Calculated properties

r2SCAN+SOC predicts that the W-Mo compound W₈Mo [I4/mmm] (remark: doubtful: it includes the strain energy of another functional's geometry) has an E_form of 0.00 eV/atom.
r2SCAN gives a neutral O interstitial in Y5Ni2Te [Fmmm] (32-atom cell) a density of states within about 0.4 eV of the Fermi energy of 0.831 states/eV per atom.
PBEsol gives Cd2HgO3 [R-3m] an average volume per atom of 14.9 Å³/atom.
LDA predicts that Nb incorporated on the Sb sublattice (Nb(Sb)) in Sb₂Se₂Te [R3̄m] (1/14 substitution) (remark: doubtful: the moment doesn't fit the electron count, so bands are partly filled on this k-mesh) has a net spin magnetic moment per cell of 1.899 μ_B and a largest atomic spin magnetic moment of 0.836 μ_B.
HISS gives the (010) facet of As₄Ga₂In₃Sb [Cm] (film thickness 4.2 Å) a calculated bandgap of 2.28 eV.
HLE16 predicts that Ga incorporated on the Si sublattice (Ga(Si)) in CsFO₇P₂Si [P2₁] (1/4 substitution) has a net spin magnetic moment per cell of 1.002 μ_B and a largest atomic spin magnetic moment of 0.128 μ_B.
r2SCAN predicts that Cd3Hg2STe4 [P1] has an electron band mass of 0.04 m0.
optPBE-vdW gives a neutral Al vacancy in V5Al2C3 [R-3m] (40-atom cell) a density of states within about 0.4 eV of the Fermi energy of 0.591 states/eV per atom.
LDA predicts that a neutral Cu monovacancy (V(Cu)) (next to 4 In and 8 Ni) in Ni-Cu-In compound Ni₅Cu₃In₄ [P2/m] (24-atom cell, chemical potentials of the pure elements) (remark: doubtful: it includes the strain energy of another functional's geometry) has a formation energy of 1.41 eV.
r2SCAN+rVV10 predicts that Cu incorporated on the Pt sublattice (Cu(Pt)) in zirconium platinum silicide ZrPtSi [P6₃mc] (1/12 substitution) has a density of states within about 0.4 eV of the Fermi energy of 0.278 states/eV per atom.
BEEF-vdW gives the (100) facet of lanthanum palladium telluride LaPd₆Te₂ [I4mm] (film thickness 8.2 Å) a work function of 4.38 eV.
PET-OMat-S (machine-learned potential) gives the (100) facet of tungsten aluminum oxide WAlO₄ [Cmmm] (film thickness 9.5 Å) a surface energy of 2.66 J m-2.
r2SCAN predicts that the titanium molybdenum aluminum carbide TiMoAlC [P6₃mc] has a lattice constant a of 3.016 angstrom and a cell parameter along the c axis of 13.58 angstrom.
r2SCAN predicts that the (101̄0) facet of Ba-Sr-Au compound Ba₂SrAu₆ [P6/mmm] (film thickness 21.4 Å) has a mean NN distance of 2.967 angstrom, a film thickness (nucleus to nucleus) of 19.14 angstrom and a shortest interatomic distance of 2.737 angstrom.
LDA gives the (112̄0) facet of Ti-Ag-Cu compound Ti₂AgCu₃ [P3m1] (film thickness 8.1 Å) (remark: doubtful: it includes the strain energy of another functional's geometry) a surface energy of 1.60 J m-2.
r2SCAN gives S incorporated on the O sublattice (S(O)) (site 1 of 4) in BaCu₃H₂O₁₀V₂ [C2/m] (1/20 substitution) (remark: not the ground state; doubtful: two programs disagree under PBEsol) a net spin magnetic moment per cell of 6 μ_B and a largest atomic spin magnetic moment of 0.723 μ_B.
r2SCAN+D3(BJ) predicts that Sb2SnTeSe4 [P1] has a ΔE_mix vs. P1 Sb₂SnSe₅ and P1 Sb₂SnTe₅ of 6.112 meV/atom.
SevenNet-0 (machine-learned potential) predicts that AsBa₂In₂P [Pmn2₁] has a compression modulus of 30 GPa.
r2SCAN gives the (010) surface of KNa2P [Pmmn] (12.8 Å film) a surface energy of 0.34 J m-2.
rev-vdW-DF2 predicts that the sodium copper hafnium selenide NaCuHf₂Se₅ [P2₁/m] has a calculated maximum gap around the Fermi energy of 0.517 eV and a calculated energy gap between occupied and unoccupied states of 0.517 eV.
r2SCAN gives the (112̄0) facet of AlNSiTi [P6₃mc] (film thickness 5.7 Å) (remark: doubtful: a label or description may not fit the structure that was computed) a film thickness (nucleus to nucleus) of 4.886 angstrom.
r2SCAN predicts that H incorporated on the O sublattice (H(O)) (3-fold site) in BaO₉Si₄ [P6̄c2] (1/18 substitution) has a lattice constant a of 6.578 angstrom, a cell parameter along the c axis of 9.322 angstrom, an average bond length at the dopant site (2 nearest neighbors) of 1.987 angstrom and a volumetric strain based on volume per atom of 2.534 %.
r2SCAN+D3(BJ) predicts that Lu incorporated on the Sn sublattice (Lu(Sn)) in 4H-stannic sulfide (1/8 substitution) has a lattice constant a of 3.700 angstrom, a cell parameter along the c axis of 11.52 angstrom, an average bond length at the dopant site (6 nearest neighbors) of 2.640 angstrom and a volumetric strain based on volume per atom of -1.222 %.
rev-vdW-DF2 gives Rh incorporated on the Nb sublattice (Rh(Nb)) in A15 IrNb₃ (1/24 substitution) a density of states within about 0.4 eV of the Fermi energy of 0.788 states/eV per atom.
rVV10 gives a two-dimensional (2D) nanosheet of AsCo₂Te₂ [P6₃/mmc] (4-layer slab) a cleaving energy of 0.61 J m-2.
vdW-DF2 predicts that a neutral Sn-on-Ge antisite (next to 3 Si and 1 Sn) in Sn2Si4C3Ge3 [P1] (24-atom cell) has a density of states within about 0.4 eV of the Fermi energy of 0.201 states/eV per atom.
HSE06 gives the Nb-Fe-Ga compound Nb₂FeGa₃ [P6₃/mmc] a magnetic moment of 0.44 μB per atom.
HISS gives a (100)-oriented film of hafnium rhodium silicide HfRhSi (approximately 13 Å thick, with Ti on the outermost Hf sites) a density of states within about 0.2 eV of the Fermi energy of 0.290 states/eV per atom.
Experimentally, NiO (Fm-3m) has an ordered moment of 1.8 μB (for Ni, antiferromagnetic). PBEsol predicts that NiO [Fm-3m] (remark: not the ground state) has a density of states within about 0.4 eV of the Fermi energy of 0.889 states/eV per atom, a spin polarization P close to the Fermi level of -20.05 % and a largest atomic spin magnetic moment of 0.844 μ_B.
LDA predicts that a neutral Kr interstitial defect (Krᵢ) in CaCl₆SbTl [P312] (27-atom cell, chemical potentials of the pure elements) (remark: doubtful: it includes the strain energy of another functional's geometry) has a formation energy of 0.46 eV.
LDA gives a neutral O interstitial defect (Oᵢ) in calcium lead iodide Ca₂PbI₆ [P3̄1m] (27-atom cell, chemical potentials of the pure elements) (remark: doubtful: it includes the strain energy of another functional's geometry) a formation energy of -1.03 eV.
PBEsol predicts that the Re-Fe-Al-Ga compound Re₆Fe₆AlGa₃ [Fmm2] has a magnetic moment of 0.71 μB per atom.